Calculated properties

Within r²SCAN, Ga2NiCuZr8 [No. 89] is found to have a DOS within ~0.4 eV of E_F of 1.160 states/eV per atom.
Within OFR2, Pd5Ni7Ti2Sc2 [No. 121] (biaxial ε_∥ = +3%, (001) plane) is found to have a DOS within ~0.4 eV of E_F of 0.780 states/eV per atom.
Within r²SCAN, Mo2NbTa3 [No. 139] (biaxial ε_∥ = -0.5%, (001) plane) is found to have a DOS within ~0.4 eV of E_F of 0.965 states/eV per atom, an energy relative to the unstrained structure of 1.093 meV per atom and a mean in-plane stress (negative in compression) of -1.709 GPa.
Ta5Fe [Cmmm] (no spin) was studied in GGA-PBEsol, where its DOS within ~0.4 eV of E_F equals 0.933 states/eV per atom and its E − E_FM (reference started ferromagnetic) equals 1.83 meV per Fe atom.
In5Pt2Hf4 [No. 10] was studied in MS0, where its DOS within ~0.4 eV of E_F equals 0.463 states/eV per atom.
Mn2CoSi3 [Cmmm] (+4.5% uniaxial strain along [100]) was studied in GGA-PBEsol, where its DOS within ~0.4 eV of E_F equals 0.649 states/eV per atom, its largest local magnetic moment (spin contribution) equals 1.596 μB and its uniaxial stress σ (positive in tension) equals 10.36 GPa.
NbMo2WO8 [No. 10] (constrained to the WMo2VO8 lattice) was studied in GGA-PBEsol, where its DOS within ~0.4 eV of E_F equals 0.404 states/eV per atom.
Lu3O8 [No. 189] was studied in PBEsol+SOC, where its DOS within ~0.4 eV of E_F equals 0.991 states/eV per atom.
ZrMo3Se2Te6 [P3m1] was studied in HSE, where its DOS within ~0.4 eV of E_F equals 0.140 states/eV per atom.
Within r²SCAN, AlGa5N3As3 [No. 156] ((0001) plane strained biaxially by +2.4%, remaining dimensions unchanged) is found to have a DOS within ~0.4 eV of E_F of 0.092 states/eV per atom, an energy relative to the unstrained structure of 13.63 meV per atom and a mean in-plane stress (negative in compression) of 5.252 GPa.
Ni9SbSn2 [No. 123] was studied in r²SCAN, where its DOS within ~0.4 eV of E_F equals 0.580 states/eV per atom.
WSiO4 [No. 25] (Pmm2 site ordering, fraction of unlike pairs = 40%) was studied in MVS, where its DOS within ~0.4 eV of E_F equals 0.215 states/eV per atom.
CoSeS [Pmn21] (spins alternating (110) planes) was studied in r²SCAN, where its DOS within ~0.4 eV of E_F equals 0.517 states/eV per atom and its largest local magnetic moment (spin contribution) equals 0.862 μB.
Al12Cr [No. 204] was studied in GGA-PBEsol, where its DOS within ~0.4 eV of E_F equals 0.401 states/eV per atom, its Voigt–Reuss–Hill shear modulus equals 59.70 GPa, its VRH-averaged elastic modulus E equals 147.9 GPa, its C11 equals 174.4 GPa, its C12 equals 54.30 GPa and its C44 equals 59.45 GPa.
Within optB88-vdW, InSb2Se4 [Cm] (Cm order) is found to have a DOS within ~0.4 eV of E_F of 0.340 states/eV per atom.
Within TASK, MnMoNb6 [No. 69] is found to have a DOS within ~0.4 eV of E_F of 0.799 states/eV per atom.